Computed values

Formula; Space group; Functional; Result
tetragonal Pt₂Ca₄Si; #123; r²SCAN; "density 5.53 g/cm³; cohesive energy 4.20 eV/atom; states at Fermi level 0.419 per eV per atom"
rhombohedral HfScAsS₂; #166; r2SCAN+D4; "density 5.43 g/cm³; energy above competing phases 78 meV/atom"